First-principles data

[DFT (r2SCAN)] cubic ErRuGa3 (Pm-3m, cubic): electrons per atom (filled shells, Ga 4p) = 2.0, band centre from the Fermi level (filled shells, Ga 4p) = -3.32 eV
[r²SCAN+rVV10] orthorhombic Ag3TaTe2Se2 (Cmm2, orthorhombic): electrons per atom (filled shells, Te 5p) = 4.5, band centre from the valence band top (filled shells, Te 5p) = -2.62 eV, electrons per atom (filled shells, Se 4p) = 4.6, band centre from the valence band top (filled shells, Se 4p) = -3.23 eV
[r²SCAN+U+rVV10] monoclinic Cu3PdCl8 (C2/m, monoclinic): electrons per atom (filled shells, Cu 3d) = 9.3, band centre from the valence band top (filled shells, Cu 3d) = -4.13 eV, electrons per atom (filled shells, Pd 4d) = 8.8, band centre from the valence band top (filled shells, Pd 4d) = -1.83 eV, electrons per atom (filled shells, Cl 3p) = 5.4, band centre from the valence band top (filled shells, Cl 3p) = -3.09 eV
[DFT (r2SCAN)] cubic CuZnSb (F-43m, cubic): electrons per atom (filled shells, Cu 3d) = 9.8, band centre from the Fermi level (filled shells, Cu 3d) = -3.85 eV, electrons per atom (filled shells, Zn 3d) = 10, band centre from the Fermi level (filled shells, Zn 3d) = -7.78 eV, electrons per atom (filled shells, Sb 5s) = 1.8, band centre from the Fermi level (filled shells, Sb 5s) = -9.87 eV
[DFT (r2SCAN)] Zr3GaP (Cmcm): electrons per atom (filled shells, Zr 4d) = 3.1, band centre from the Fermi level (filled shells, Zr 4d) = -1.91 eV, electrons per atom (filled shells, Ga 4s) = 1.2, band centre from the Fermi level (filled shells, Ga 4s) = -6.39 eV, electrons per atom (filled shells, Ga 4p) = 2.5, band centre from the Fermi level (filled shells, Ga 4p) = -1.83 eV
[r²SCAN+rVV10] monoclinic PbGa2Br2Cl2 (C2/m, monoclinic): electrons per atom (filled shells, Br 4p) = 5.3, band centre from the valence band top (filled shells, Br 4p) = -2.36 eV, electrons per atom (filled shells, Cl 3p) = 5.4, band centre from the valence band top (filled shells, Cl 3p) = -2.68 eV
[DFT (r2SCAN)] hexagonal Y3PtGa3Sn2 (P-62m, hexagonal): electrons per atom (filled shells, Ga 4p) = 2.2, band centre from the Fermi level (filled shells, Ga 4p) = -3.77 eV, electrons per atom (filled shells, Sn 5s) = 1.3, band centre from the Fermi level (filled shells, Sn 5s) = -8.09 eV, electrons per atom (filled shells, Sn 5p) = 2.9, band centre from the Fermi level (filled shells, Sn 5p) = -2.96 eV
[DFT (r2SCAN)] monoclinic LaNi2B2 (C2/c, monoclinic): electrons per atom (filled shells, B 2p) = 2.6, band centre from the Fermi level (filled shells, B 2p) = -3.83 eV
[r²SCAN+rVV10] Tb6FeBi2 (P-62m): electrons per atom (filled shells, Bi 6p) = 3.7, band centre from the Fermi level (filled shells, Bi 6p) = -2.97 eV
[DFT (r2SCAN)] cubic LiCeNi4 (F-43m, cubic): electrons per atom (filled shells, Ce 5d) = 3.1, band centre from the Fermi level (filled shells, Ce 5d) = -2.68 eV, electrons per atom (filled shells, Ce 4f) = 1.0, band centre from the Fermi level (filled shells, Ce 4f) = -1.26 eV, electrons per atom (filled shells, Ni 3d) = 8.8, band centre from the Fermi level (filled shells, Ni 3d) = -1.97 eV
[r²SCAN+rVV10] triclinic C12H17N3O2 (P-1, triclinic): electrons per atom (filled shells, N 2p) = 3.9, band centre from the valence band top (filled shells, N 2p) = -4.31 eV
[DFT (r2SCAN)] monoclinic Cs3TlGe2O7 (C2/c, monoclinic): electrons per atom (filled shells, Ge 4s) = 0.6, band centre from the valence band top (filled shells, Ge 4s) = -6.63 eV, electrons per atom (filled shells, Ge 4p) = 1.0, band centre from the valence band top (filled shells, Ge 4p) = -3.55 eV, electrons per atom (filled shells, O 2p) = 5.1, band centre from the valence band top (filled shells, O 2p) = -1.79 eV
[DFT (r2SCAN)] Mn2FeInC (P4/mmm): electrons per atom (filled shells, In 5p) = 2.7, band centre from the Fermi level (filled shells, In 5p) = -3.52 eV, electrons per atom (filled shells, C 2p) = 3.6, band centre from the Fermi level (filled shells, C 2p) = -4.83 eV
[DFT (r2SCAN)] tetragonal Ti4BBi2 (I4/mcm, tetragonal): electrons per atom (filled shells, Bi 6p) = 3.7, band centre from the Fermi level (filled shells, Bi 6p) = -3.09 eV
[DFT (r2SCAN)] rhombohedral Y3Fe2CoNi6 (R-3m, rhombohedral): electrons per atom (filled shells, Y 4d) = 2.3, band centre from the Fermi level (filled shells, Y 4d) = -2.53 eV, electrons per atom (filled shells, Fe 3d) = 6.7, band centre from the Fermi level (filled shells, Fe 3d) = -3.12 eV, electrons per atom (filled shells, Co 3d) = 7.9, band centre from the Fermi level (filled shells, Co 3d) = -1.80 eV
[DFT (r2SCAN)] tetragonal VCoPt6 (P4/mmm, tetragonal): electrons per atom (filled shells, V 3d) = 3.7, band centre from the Fermi level (filled shells, V 3d) = -2.49 eV, electrons per atom (filled shells, Co 3d) = 7.6, band centre from the Fermi level (filled shells, Co 3d) = -2.69 eV, electrons per atom (filled shells, Pt 5d) = 8.9, band centre from the Fermi level (filled shells, Pt 5d) = -3.80 eV
[DFT (r2SCAN)] orthorhombic MoCoAs (Pnma, orthorhombic): electrons per atom (filled shells, Mo 4d) = 5.5, band centre from the Fermi level (filled shells, Mo 4d) = -2.93 eV, electrons per atom (filled shells, Co 3d) = 7.9, band centre from the Fermi level (filled shells, Co 3d) = -2.32 eV, electrons per atom (filled shells, As 4s) = 1.5, band centre from the Fermi level (filled shells, As 4s) = -13.19 eV
[r²SCAN+rVV10] rhombohedral Y8SeS3 (R-3m, rhombohedral): electrons per atom (filled shells, Y 4d) = 2.1, band centre from the Fermi level (filled shells, Y 4d) = -2.34 eV, electrons per atom (filled shells, Se 4p) = 4.5, band centre from the Fermi level (filled shells, Se 4p) = -5.18 eV, electrons per atom (filled shells, S 3p) = 4.6, band centre from the Fermi level (filled shells, S 3p) = -5.47 eV
[r²SCAN+rVV10] monoclinic CsHICl (Pm, monoclinic): electrons per atom (filled shells, Cl 3p) = 5.4, band centre from the valence band top (filled shells, Cl 3p) = -3.12 eV
[r²SCAN+rVV10] C15H17N3O3 (P-1): electrons per atom (filled shells, N 2p) = 3.7, band centre from the valence band top (filled shells, N 2p) = -4.22 eV
[DFT (r2SCAN)] monoclinic Pd3InSn2 (P21/m, monoclinic): electrons per atom (filled shells, Sn 5s) = 1.4, band centre from the Fermi level (filled shells, Sn 5s) = -7.59 eV, electrons per atom (filled shells, Sn 5p) = 2.5, band centre from the Fermi level (filled shells, Sn 5p) = -3.65 eV
[DFT (r2SCAN)] cubic KSbF6 (Ia-3, cubic): electrons per atom (filled shells, K 3p) = 6.0, band centre from the valence band top (filled shells, K 3p) = -8.40 eV, electrons per atom (filled shells, Sb 5s) = 0.6, band centre from the valence band top (filled shells, Sb 5s) = -6.34 eV, electrons per atom (filled shells, Sb 5p) = 0.8, band centre from the valence band top (filled shells, Sb 5p) = -3.28 eV
[DFT (r2SCAN)] ScNb2Ga2 (P4/mbm): electrons per atom (filled shells, Ga 4p) = 2.3, band centre from the Fermi level (filled shells, Ga 4p) = -2.44 eV
[DFT (r2SCAN)] triclinic CaAgF6 (P-1, triclinic): electrons per atom (filled shells, Ag 4d) = 8.6, band centre from the valence band top (filled shells, Ag 4d) = -4.69 eV, electrons per atom (filled shells, F 2p) = 5.6, band centre from the valence band top (filled shells, F 2p) = -2.37 eV